Calculated properties

r2SCAN+rVV10 gives a shorted capacitor of wurtzite GaN (0001) between MoSi2(110) electrodes (8 cation planes thick, tetragonal MoSi2 strained to fit the film, single domain, at the interface that the polarization points toward) (remark: not checked against measurements; the electrode is strained by up to 5.8%; an electrode reconstructed; an interface reacted; the film reconstructed here) an interfacial N–Mo contact density (N in the film, Mo in the electrode) of 2.5 per nm², a d_min(N_film–Mo_electrode) of 2.62 Å, an interatomic distance averaged over N(film)···Mo(electrode) contacts of 2.62 Å, an interfacial Ga–Mo contact density (Ga in the film, Mo in the electrode) of 7.6 per nm², a d_min(Ga_film–Mo_electrode) of 2.65 Å and an interatomic distance averaged over Ga(film)···Mo(electrode) contacts of 2.81 Å.
r2SCAN+rVV10 gives a zero-bias MIM junction of FE Hf0.5Zr0.5O2(001) (Pca2_1) with Mo(110) on both sides (8 cation planes thick, ordered alloy, bcc Mo strained to fit the film, abrupt single-domain model, polarization counted from cubic fluorite, with 1/2 N added for each outermost cation at its top interface, polarized away from the top interface, at the interface that the polarization points away from) (remark: not checked against measurements) an interfacial N–Mo contact density (N in the film, Mo in the electrode) of 12.6 per nm², a d_min(N_film–Mo_electrode) of 2.05 Å, an interatomic distance averaged over N(film)···Mo(electrode) contacts of 2.20 Å, an interfacial O–Mo contact density (O in the film, Mo in the electrode) of 21.5 per nm², a d_min(O_film–Mo_electrode) of 2.07 Å and an interatomic distance averaged over O(film)···Mo(electrode) contacts of 2.17 Å.
r2SCAN+rVV10 gives (0001)-oriented wurtzite-type GaN between Mo-terminated MoN(0001) electrodes at zero bias (8 cation planes thick, NiAs-type MoN strained to fit the film, single domain, at the interface that the polarization points toward) (remark: not checked against measurements; an interface reacted; the film reconstructed here) an interfacial N–Mo contact density (N in the film, Mo in the electrode) of 34.2 per nm², a d_min(N_film–Mo_electrode) of 2.10 Å, an interatomic distance averaged over N(film)···Mo(electrode) contacts of 2.11 Å, an interfacial Ga–Mo contact density (Ga in the film, Mo in the electrode) of 26.6 per nm², a d_min(Ga_film–Mo_electrode) of 2.67 Å and an interatomic distance averaged over Ga(film)···Mo(electrode) contacts of 2.83 Å.